First-principles data

crystal; space group; case; expt.; theory; remark; result
Mg2AuGaS4; #121; -; -; HLE16; -; "average ε_∞ 4.361; long-wavelength index of refraction (isotropic average) 2.088; refractive index difference n_e − n_o -0.106"
CsRb3Na4Se2Te2; #107; -; -; DFT-r2SCAN; -; "average ε_∞ 3.751; long-wavelength index of refraction (isotropic average) 1.937; refractive index difference n_e − n_o -0.007"
Ba2NF; R-3m; +2.4% biaxial strain in the (0001) plane, other dimensions held; -; DFT-PBEsol; doubtful; "average ε_∞ 5.285; long-wavelength index of refraction (isotropic average) 2.299"
half-Heusler HfRhBi; -; in the unit cell of HfRhSb; -; DFT (LDA); doubtful; "average ε_∞ 17.58; long-wavelength index of refraction (isotropic average) 4.193"
NbGaBr6; R-3; -; -; DFT-r2SCAN; doubtful; "average ε_∞ 7.773; long-wavelength index of refraction (isotropic average) 2.788"
Zn6S3Se2Te; #157; -; -; DFT-PBEsol; doubtful; "average ε_∞ 6.973; directionally averaged lattice thermal conductivity κ_L at 300 K 11.27 W/(m K); lattice thermal conductivity perpendicular to the c axis at 300 K 11.48 W/(m K); κ_L along the c axis at 300 K 10.83 W/(m K); mean phonon thermal conductivity κ_ph at 300 K, excluding phonon-isotope scattering 11.74 W/(m K); long-wavelength index of refraction (isotropic average) 2.641"
Cs2HgBr3Cl; #8; -; -; EV93; -; "average ε_∞ 3.098; long-wavelength index of refraction (isotropic average) 1.760"
CsKRb3F5; #8; -; -; DFT-r2SCAN; -; "average ε_∞ 2.082; long-wavelength index of refraction (isotropic average) 1.443"
KBaAs; F-43m; -; -; DFT-PBEsol; doubtful; "average ε_∞ 6.320; long-wavelength index of refraction (isotropic average) 2.514"
SrCaMgN6C6O6; R3; -; -; DFT-r2SCAN; -; "average ε_∞ 3.273; long-wavelength index of refraction (isotropic average) 1.809; refractive index difference n_e − n_o -0.309"
Ca2ZrTiN4; #99; -; -; DFT-PBEsol; doubtful: two programs disagree under PBEsol; "average ε_∞ 7.879; long-wavelength index of refraction (isotropic average) 2.807"
rock-salt CaTe; Fm-3m; at 1.5 GPa; -; DFT-r2SCAN; -; "average ε_∞ 5.992; long-wavelength index of refraction (isotropic average) 2.448; refractive index difference n_e − n_o 0.000"
Li2CuPS4; I-4; -; -; DFT (LDA); -; "average ε_∞ 6.018; long-wavelength index of refraction (isotropic average) 2.453; refractive index difference n_e − n_o 0.156"
Fr2K2BrCl3; #6; -; -; DFT-PBEsol; -; "average ε_∞ 2.601; long-wavelength index of refraction (isotropic average) 1.613"
MgLaAuP2; P3m1; -; -; DFT-PBEsol; doubtful; "average ε_∞ 16.51; long-wavelength index of refraction (isotropic average) 4.064"
K3TaS2Se2; #42; in the unit cell of Rb3TaS2Se2; -; r²SCAN+D3(BJ); -; "average ε_∞ 3.424; long-wavelength index of refraction (isotropic average) 1.850"
Ba3Mg3Sb2AsH3; #146; -; -; DFT-PBEsol; -; "average ε_∞ 9.218; long-wavelength index of refraction (isotropic average) 3.036; refractive index difference n_e − n_o -0.145"
HgGaAlTe2Se2; #5; -; -; r²SCAN+D3(BJ); -; "average ε_∞ 7.995; long-wavelength index of refraction (isotropic average) 2.828"
GaAl4P2N3; #5; -; -; DFT-r2SCAN; -; "average ε_∞ 6.598; long-wavelength index of refraction (isotropic average) 2.569"
Ba2BiTaO6; #12; -; -; DFT-r2SCAN; -; "average ε_∞ 5.138; long-wavelength index of refraction (isotropic average) 2.267"
Y2In3Ga3N8; #156; -; -; DFT-PBEsol; doubtful; "average ε_∞ 7.770; directionally averaged lattice thermal conductivity κ_L at 300 K 24.18 W/(m K); lattice thermal conductivity perpendicular to the c axis at 300 K 31.55 W/(m K); κ_L along the c axis at 300 K 9.428 W/(m K); mean phonon thermal conductivity κ_ph at 300 K, excluding phonon-isotope scattering 24.62 W/(m K); long-wavelength index of refraction (isotropic average) 2.787"
SrH4O2BrCl; Cm; -; -; DFT-r2SCAN; -; "average ε_∞ 2.357; long-wavelength index of refraction (isotropic average) 1.535"
CaNb2O6 (calcium metaniobate); #12; +1% (001) biaxial strain, out-of-plane dimension fixed; CaNb2O6 (fersmite, Pbcn): refractive index 2.08 (at 589 nm, middle principal value, natural mineral, about 6 wt% rare-earth oxides and 2 wt% TiO2); r²SCAN+D3(BJ)-ATM; -; "average ε_∞ 3.935; long-wavelength index of refraction (isotropic average) 1.984"
MgCd4S5; #44; -; -; DFT-r2SCAN; -; "average ε_∞ 5.058; long-wavelength index of refraction (isotropic average) 2.249"
Al7P5As2; #160; -; -; AK13; -; "average ε_∞ 6.666; long-wavelength index of refraction (isotropic average) 2.582; refractive index difference n_e − n_o -0.001"
Ca4Si2Se7S; #6; -; -; r²SCAN+D4; -; "average ε_∞ 5.364; long-wavelength index of refraction (isotropic average) 2.316"
BaPtO3 (barium platinate); #12; -; -; DFT-r2SCAN; -; "average ε_∞ 4.756; long-wavelength index of refraction (isotropic average) 2.181"
NaLiIn2O4; #82; -; -; DFT-PBEsol; -; "average ε_∞ 3.966; long-wavelength index of refraction (isotropic average) 1.992; refractive index difference n_e − n_o 0.075"
CsK2BiF6; R3; at 3 GPa; -; r²SCAN+D3(BJ); -; "average ε_∞ 2.303; long-wavelength index of refraction (isotropic average) 1.518; refractive index difference n_e − n_o -0.023"
SrZnOTe; #186; (10-10) biaxial strain, ε = -1.5%; -; r²SCAN+D3(BJ)-ATM; -; "average ε_∞ 5.494; long-wavelength index of refraction (isotropic average) 2.344"
MgZnCd2Se4; #8; -; -; DFT-r2SCAN; -; "average ε_∞ 5.812; long-wavelength index of refraction (isotropic average) 2.411"
CaBi2TiO6; #146; -; -; DFT-r2SCAN; -; "average ε_∞ 5.595; long-wavelength index of refraction (isotropic average) 2.365; refractive index difference n_e − n_o -0.133"